First-principles data

wurtzite GaN in P63mc, Ca on Ga's site next to F on N's site, charge 0, spin 1/2, about C1 symmetry, nucleus: Ca with 1 F at 2.18 Å and 3 N at 2.21 to 2.24 Å, part of the defect, 3.12 Å from the atom with the most spin
functional: HSE06 hybrid DFT
remark: this charge is never the stable one; the isotropic part lacks core polarization
A_iso(⁴³Ca): -25.1 MHz
anisotropic ⁴³Ca hyperfine constant b (A∥ = a + 2b): -3.21 MHz

wurtzite AlN in P63mc, Ca on Al's site next to Ca on Al's site, charge -1, spin 1/2, about Cs symmetry, nucleus: Ca with 4 N at 2.18 to 2.24 Å, part of the defect, 2.21 Å from the atom with the most spin
functional: r2SCAN on HSE06 geometries
remark: the isotropic part lacks core polarization
A_iso(⁴³Ca): -5.79 MHz
anisotropic ⁴³Ca hyperfine constant b (A∥ = a + 2b): -6.66 MHz

alpha-alumina, N–Ca complex (N_O–Ca_Al), charge +1, spin 1/2, about C1 symmetry, nucleus: Ca with 5 O at 2.09 to 2.50 Å and 1 N at 2.40 Å, part of the defect, 2.4 Å from the atom with the most spin
functional: r2SCAN on HSE06 geometries
remark: this charge is never the stable one; the isotropic part lacks core polarization
A_iso(⁴³Ca): 1.47 MHz
anisotropic ⁴³Ca hyperfine constant b (A∥ = a + 2b): -0.20 MHz

β-gallium oxide in C2/m, Zr–Ca complex (Zr_Ga–Ca_Ga), charge +1, spin 1/2, on the Ga site with 6 O at a mean 2.00 Å and the Ga site with 6 O at a mean 2.00 Å, about C1 symmetry, nucleus: Ca with 6 O at 2.15 to 2.31 Å, part of the defect, 2.29 Å from the atom with the most spin
functional: PBEsol on HSE06 geometries
remark: the isotropic part lacks core polarization
A_iso(⁴³Ca): 2.17 MHz
anisotropic ⁴³Ca hyperfine constant b (A∥ = a + 2b): -0.15 MHz

cassiterite (tin dioxide), Sn-site Ca, charge 0, spin 1, about C2v symmetry, nucleus: Ca with 6 O at 2.17 to 2.38 Å, part of the defect, 2.38 Å from the atom with the most spin
functional: r2SCAN on HSE06 geometries
remark: the isotropic part lacks core polarization
A_iso(⁴³Ca): 2.59 MHz
anisotropic ⁴³Ca hyperfine constant b (A∥ = a + 2b): 0.05 MHz